{"formula": "CuAu-ordered Ga2SbAs", "sg": "P-4m2", "xc": "r²SCAN", "calculated Kane parameter Ep for the transition across the lowest direct bandgap [eV]": 6.58}
{"formula": "corundum-type indium(III) oxide", "case": "(11-20) slab", "xc": "r²SCAN", "γ_surf [J/m^2]": 1.52}
{"formula": "trigonal CaHf2N3", "sg": "P-3m1", "xc": "r²SCAN", "polarised reflectance contrast ΔR at 633 nm [points]": 28, "avg. imaginary dielectric constant from band-to-band transitions (800–2500 nm)": 12.0, "spectrally averaged (700–1350 nm) volume-normalised absorption of a small nanosphere in water [μm² per μm³]": 22.0, "spectrally averaged (400–700 nm) volume-normalised absorption of a small nanosphere in water [μm² per μm³]": 17.8}
{"formula": "triclinic SmHgMo2O8", "sg": "P-1", "xc": "r2SCAN+rVV10", "remark": "4f moments left out", "net magnetic moment μ [μB/atom]": 0.00}